First-principles data

When tetragonal Pd5InAs (P4/mmm) (r2SCAN-relaxed structure) is calculated with r²SCAN+SOC + Boltzmann transport with a constant mean free path (remark: the same calculation in r2SCAN missed its lab check; a component's sign depends on the scattering that is assumed), the ordinary weak-field Hall coefficient at 295 K (negative if electron-like) (field along a) is -3.15 ×10⁻¹⁰ m³/C, the ordinary weak-field Hall coefficient at 295 K (negative if electron-like) (field along c) is 3.98 ×10⁻¹⁰ m³/C and the ordinary weak-field Hall coefficient at 295 K (negative if electron-like) (averaged over directions) is -0.776 ×10⁻¹⁰ m³/C. We ran HSE06 + Boltzmann transport with a constant relaxation time on hexagonal CaNi2Si (P6_3/mmc) (r2SCAN-relaxed structure) (remark: the same calculation in r2SCAN missed its lab check on Hall coefficients for a constant mean free path; so anisotropic that a polycrystal's value can lie far from the mean) and found that its ordinary weak-field Hall coefficient at 295 K (negative if electron-like) (field along a) is -1.71 ×10⁻¹⁰ m³/C, its ordinary weak-field Hall coefficient at 295 K (negative if electron-like) (field along c) is 1.11 ×10⁻¹⁰ m³/C and its ordinary weak-field Hall coefficient at 295 K (negative if electron-like) (averaged over directions) is -0.770 ×10⁻¹⁰ m³/C. We ran LAK + Boltzmann transport with a constant relaxation time on orthorhombic NaSi6 (Cmcm) (relaxed using the r2SCAN functional, a the shortest axis and c the longest) (remark: the same calculation in r2SCAN missed its lab check on Hall coefficients for a constant mean free path; so anisotropic that a polycrystal's value can lie far from the mean) and found that its ordinary weak-field Hall coefficient at 295 K (negative if electron-like) (field along a) is -14.6 ×10⁻¹⁰ m³/C, its ordinary weak-field Hall coefficient at 295 K (negative if electron-like) (field along b) is -3.02 ×10⁻¹⁰ m³/C, its ordinary weak-field Hall coefficient at 295 K (negative if electron-like) (field along c) is -0.916 ×10⁻¹⁰ m³/C and its ordinary weak-field Hall coefficient at 295 K (negative if electron-like) (averaged over directions) is -6.17 ×10⁻¹⁰ m³/C. When B2 YCu (r2SCAN-relaxed structure) is calculated with r²SCAN + Boltzmann transport with a constant relaxation time (remark: this method missed its lab check on Hall coefficients for a constant mean free path), the ordinary weak-field Hall coefficient at 295 K (negative if electron-like) is 0.982 ×10⁻¹⁰ m³/C. When MgZn2-type CaCd2 (r2SCAN-relaxed structure) is calculated with PBEsol + Boltzmann transport with a constant mean free path (remark: the same calculation in r2SCAN missed its lab check), the ordinary weak-field Hall coefficient at 295 K (negative if electron-like) (field along a) is 6.75 ×10⁻¹⁰ m³/C, the ordinary weak-field Hall coefficient at 295 K (negative if electron-like) (field along c) is 1.57 ×10⁻¹⁰ m³/C and the ordinary weak-field Hall coefficient at 295 K (negative if electron-like) (averaged over directions) is 5.02 ×10⁻¹⁰ m³/C. We ran RPBE + Boltzmann transport with electron-phonon scattering on tetragonal Hf2Pd (I4/mmm) (remark: the same calculation in r2SCAN missed its lab check on Hall coefficients for a constant mean free path) and found that its ordinary weak-field Hall coefficient at 295 K (negative if electron-like) (field along a) is 3.04 ×10⁻¹⁰ m³/C, its ordinary weak-field Hall coefficient at 295 K (negative if electron-like) (field along c) is -3.42 ×10⁻¹⁰ m³/C, its ordinary weak-field Hall coefficient at 295 K (negative if electron-like) (averaged over directions) is 0.885 ×10⁻¹⁰ m³/C and its phonon-limited Hall mobility at 295 K (from the means over directions) is 4.7 cm²/(V s). When tetragonal Sc2Au2Sn (P4/mbm) (r2SCAN-relaxed structure) is calculated with LAK + Boltzmann transport with a constant mean free path (remark: the same calculation in r2SCAN missed its lab check; so anisotropic that a polycrystal's value can lie far from the mean), the ordinary weak-field Hall coefficient at 295 K (negative if electron-like) (field along a) is -1.51 ×10⁻¹⁰ m³/C, the ordinary weak-field Hall coefficient at 295 K (negative if electron-like) (field along c) is 9.53 ×10⁻¹⁰ m³/C and the ordinary weak-field Hall coefficient at 295 K (negative if electron-like) (averaged over directions) is 2.17 ×10⁻¹⁰ m³/C. We ran HSE06 + Boltzmann transport with a constant mean free path on MnP-type rhodium monoarsenide (r²SCAN meta-GGA geometry, axes labelled c, a, b from longest to shortest) (remark: the same calculation in r2SCAN missed its lab check; the mean Hall coefficient's sign depends on the scattering that is assumed) and found that its ordinary weak-field Hall coefficient at 295 K (negative if electron-like) (field along a) is -1.15 ×10⁻¹⁰ m³/C, its ordinary weak-field Hall coefficient at 295 K (negative if electron-like) (field along b) is -2.08 ×10⁻¹⁰ m³/C, its ordinary weak-field Hall coefficient at 295 K (negative if electron-like) (field along c) is -0.955 ×10⁻¹⁰ m³/C and its ordinary weak-field Hall coefficient at 295 K (negative if electron-like) (averaged over directions) is -1.39 ×10⁻¹⁰ m³/C. When tetragonal Sc2AlSi2 (P4/mbm) (r2SCAN-relaxed structure) is calculated with r²SCAN + Boltzmann transport with a constant relaxation time (remark: this method missed its lab check on Hall coefficients for a constant mean free path), the ordinary weak-field Hall coefficient at 295 K (negative if electron-like) (field along a) is 4.67 ×10⁻¹⁰ m³/C, the ordinary weak-field Hall coefficient at 295 K (negative if electron-like) (field along c) is -4.22 ×10⁻¹⁰ m³/C and the ordinary weak-field Hall coefficient at 295 K (negative if electron-like) (averaged over directions) is 1.70 ×10⁻¹⁰ m³/C. We ran r²SCAN + Boltzmann transport with electron-phonon scattering on A15 V3Co (remark: this method missed its lab check on Hall coefficients for a constant mean free path) and found that its ordinary weak-field Hall coefficient at 295 K (negative if electron-like) is 1.23 ×10⁻¹⁰ m³/C and its phonon-limited Hall mobility at 295 K is 5.6 cm²/(V s). When rhombohedral AISe (R-3m) is calculated with PBEsol + Boltzmann transport with electron-phonon scattering (remark: the same calculation in r2SCAN missed its lab check on Hall coefficients for a constant mean free path; it has a gap, or nearly one, in some functional, so may be no metal; the lattice has imaginary phonons at 295 K in one or more functionals; may not be converged; the phonons aren't converged), the ordinary weak-field Hall coefficient at 295 K (negative if electron-like) (field along a) is -2.12 ×10⁻¹⁰ m³/C, the ordinary weak-field Hall coefficient at 295 K (negative if electron-like) (field along c) is -4.77 ×10⁻¹⁰ m³/C, the ordinary weak-field Hall coefficient at 295 K (negative if electron-like) (averaged over directions) is -3.00 ×10⁻¹⁰ m³/C and the phonon-limited Hall mobility at 295 K (from the means over directions) is 2.7 cm²/(V s). When orthorhombic trinickel boride (Pnma) (structure optimized with r2SCAN, axes chosen so that b > a > c) is calculated with HSE06 + Boltzmann transport with a constant mean free path (remark: the same calculation in r2SCAN missed its lab check; a component's sign depends on the scattering that is assumed), the ordinary weak-field Hall coefficient at 295 K (negative if electron-like) (field along a) is 0.136 ×10⁻¹⁰ m³/C, the ordinary weak-field Hall coefficient at 295 K (negative if electron-like) (field along b) is -0.539 ×10⁻¹⁰ m³/C, the ordinary weak-field Hall coefficient at 295 K (negative if electron-like) (field along c) is -2.24 ×10⁻¹⁰ m³/C and the ordinary weak-field Hall coefficient at 295 K (negative if electron-like) (averaged over directions) is -0.880 ×10⁻¹⁰ m³/C. We ran r²SCAN+SOC + Boltzmann transport with a constant relaxation time on tetragonal SrNi2As2 (I4/mmm) (r2SCAN-relaxed structure) (remark: the same calculation in r2SCAN missed its lab check on Hall coefficients for a constant mean free path; so anisotropic that a polycrystal's value can lie far from the mean) and found that its ordinary weak-field Hall coefficient at 295 K (negative if electron-like) (field along a) is 1.28 ×10⁻¹⁰ m³/C, its ordinary weak-field Hall coefficient at 295 K (negative if electron-like) (field along c) is -1.27 ×10⁻¹⁰ m³/C and its ordinary weak-field Hall coefficient at 295 K (negative if electron-like) (averaged over directions) is 0.432 ×10⁻¹⁰ m³/C. We ran r²SCAN + Boltzmann transport with a constant relaxation time on ε-titanium(II) hydride (r2SCAN-relaxed structure) (remark: this method missed its lab check on Hall coefficients for a constant mean free path) and found that its ordinary weak-field Hall coefficient at 295 K (negative if electron-like) (field along a) is -2.85 ×10⁻¹⁰ m³/C, its ordinary weak-field Hall coefficient at 295 K (negative if electron-like) (field along c) is -6.64 ×10⁻¹⁰ m³/C and its ordinary weak-field Hall coefficient at 295 K (negative if electron-like) (averaged over directions) is -4.12 ×10⁻¹⁰ m³/C. We ran LAK + Boltzmann transport with a constant relaxation time on orthorhombic YPtGe (Pnma) (r²SCAN meta-GGA geometry, axes labelled c, a, b from longest to shortest) (remark: the same calculation in r2SCAN missed its lab check on Hall coefficients for a constant mean free path; a component's sign depends on the scattering that is assumed; so anisotropic that a polycrystal's value can lie far from the mean) and found that its ordinary weak-field Hall coefficient at 295 K (negative if electron-like) (field along a) is 7.91 ×10⁻¹⁰ m³/C, its ordinary weak-field Hall coefficient at 295 K (negative if electron-like) (field along b) is 1.29 ×10⁻¹⁰ m³/C, its ordinary weak-field Hall coefficient at 295 K (negative if electron-like) (field along c) is 4.13 ×10⁻¹⁰ m³/C and its ordinary weak-field Hall coefficient at 295 K (negative if electron-like) (averaged over directions) is 4.44 ×10⁻¹⁰ m³/C. We ran r²SCAN + Boltzmann transport with a constant relaxation time on orthorhombic copper diselenide (structure optimized with r2SCAN, axes chosen so that b > a > c) (remark: this method missed its lab check on Hall coefficients for a constant mean free path) and found that its ordinary weak-field Hall coefficient at 295 K (negative if electron-like) (field along a) is 1.52 ×10⁻¹⁰ m³/C, its ordinary weak-field Hall coefficient at 295 K (negative if electron-like) (field along b) is 2.50 ×10⁻¹⁰ m³/C, its ordinary weak-field Hall coefficient at 295 K (negative if electron-like) (field along c) is 3.60 ×10⁻¹⁰ m³/C and its ordinary weak-field Hall coefficient at 295 K (negative if electron-like) (averaged over directions) is 2.54 ×10⁻¹⁰ m³/C. We ran HSE06 + Boltzmann transport with a constant mean free path on B33 ZrNi (r²SCAN geometry, a < c < b setting) (remark: the same calculation in r2SCAN missed its lab check; the lattice has imaginary phonons at 295 K in one or more functionals; a component's sign depends on the scattering that is assumed) and found that its ordinary weak-field Hall coefficient at 295 K (negative if electron-like) (field along a) is -1.74 ×10⁻¹⁰ m³/C, its ordinary weak-field Hall coefficient at 295 K (negative if electron-like) (field along b) is 0.202 ×10⁻¹⁰ m³/C, its ordinary weak-field Hall coefficient at 295 K (negative if electron-like) (field along c) is -2.55 ×10⁻¹⁰ m³/C and its ordinary weak-field Hall coefficient at 295 K (negative if electron-like) (averaged over directions) is -1.36 ×10⁻¹⁰ m³/C. We ran LAK + Boltzmann transport with a constant relaxation time on hexagonal Mg3In (P6_3/mmc) (r2SCAN-relaxed structure) (remark: the same calculation in r2SCAN missed its lab check on Hall coefficients for a constant mean free path; the mean Hall coefficient's sign depends on the scattering that is assumed) and found that its ordinary weak-field Hall coefficient at 295 K (negative if electron-like) (field along a) is 0.240 ×10⁻¹⁰ m³/C, its ordinary weak-field Hall coefficient at 295 K (negative if electron-like) (field along c) is -0.184 ×10⁻¹⁰ m³/C and its ordinary weak-field Hall coefficient at 295 K (negative if electron-like) (averaged over directions) is 0.099 ×10⁻¹⁰ m³/C. When tetragonal Zr2PdSb3 (P-4m2) (r2SCAN-relaxed structure) is calculated with r²SCAN + Boltzmann transport with a constant mean free path (remark: this method missed its lab check; a component's sign depends on the scattering that is assumed; the bands' parts of the mean Hall coefficient nearly cancel, so unequal scattering could change even its sign; so anisotropic that a polycrystal's value can lie far from the mean), the ordinary weak-field Hall coefficient at 295 K (negative if electron-like) (field along a) is 3.82 ×10⁻¹⁰ m³/C, the ordinary weak-field Hall coefficient at 295 K (negative if electron-like) (field along c) is 1.22 ×10⁻¹⁰ m³/C and the ordinary weak-field Hall coefficient at 295 K (negative if electron-like) (averaged over directions) is 2.95 ×10⁻¹⁰ m³/C. When Laves phase CsBi2 (Fd-3m) (r2SCAN structure) is calculated with PBEsol + Boltzmann transport with a constant relaxation time (remark: the same calculation in r2SCAN missed its lab check on Hall coefficients for a constant mean free path; without dispersion, so weakly bound layers or chains may lie too far apart), the ordinary weak-field Hall coefficient at 295 K (negative if electron-like) is -0.078 ×10⁻¹⁰ m³/C. When BaSi (Cmcm) (r2SCAN structure, axes c < a < b) is calculated with r²SCAN + Boltzmann transport with a constant relaxation time (remark: this method missed its lab check on Hall coefficients for a constant mean free path; the mean Hall coefficient's sign depends on the scattering that is assumed; so anisotropic that a polycrystal's value can lie far from the mean), the ordinary weak-field Hall coefficient at 295 K (negative if electron-like) (field along a) is -39.0 ×10⁻¹⁰ m³/C, the ordinary weak-field Hall coefficient at 295 K (negative if electron-like) (field along b) is 116 ×10⁻¹⁰ m³/C, the ordinary weak-field Hall coefficient at 295 K (negative if electron-like) (field along c) is -14.4 ×10⁻¹⁰ m³/C and the ordinary weak-field Hall coefficient at 295 K (negative if electron-like) (averaged over directions) is 20.8 ×10⁻¹⁰ m³/C. We ran r²SCAN+SOC + Boltzmann transport with a constant relaxation time on orthorhombic TaRuB (Pmma) (relaxed using the r2SCAN functional, b the shortest axis and a the longest) (remark: the same calculation in r2SCAN missed its lab check on Hall coefficients for a constant mean free path; a component's sign depends on the scattering that is assumed; so anisotropic that a polycrystal's value can lie far from the mean) and found that its ordinary weak-field Hall coefficient at 295 K (negative if electron-like) (field along a) is 0.358 ×10⁻¹⁰ m³/C, its ordinary weak-field Hall coefficient at 295 K (negative if electron-like) (field along b) is -9.44 ×10⁻¹⁰ m³/C, its ordinary weak-field Hall coefficient at 295 K (negative if electron-like) (field along c) is -2.16 ×10⁻¹⁰ m³/C and its ordinary weak-field Hall coefficient at 295 K (negative if electron-like) (averaged over directions) is -3.75 ×10⁻¹⁰ m³/C. When monoclinic Pd5As (C2/m) (relaxed using the r2SCAN functional, a the shortest axis and c the longest) is calculated with r²SCAN + Boltzmann transport with a constant relaxation time (remark: this method missed its lab check on Hall coefficients for a constant mean free path), the ordinary weak-field Hall coefficient at 295 K (negative if electron-like) (averaged over directions) is -0.794 ×10⁻¹⁰ m³/C. When tetragonal Li4RhH5 (I4/mmm) (r2SCAN-relaxed structure) is calculated with LAK + Boltzmann transport with a constant mean free path (remark: the same calculation in r2SCAN missed its lab check), the ordinary weak-field Hall coefficient at 295 K (negative if electron-like) (field along a) is -0.026 ×10⁻¹⁰ m³/C, the ordinary weak-field Hall coefficient at 295 K (negative if electron-like) (field along c) is -6.21 ×10⁻¹⁰ m³/C and the ordinary weak-field Hall coefficient at 295 K (negative if electron-like) (averaged over directions) is -2.09 ×10⁻¹⁰ m³/C.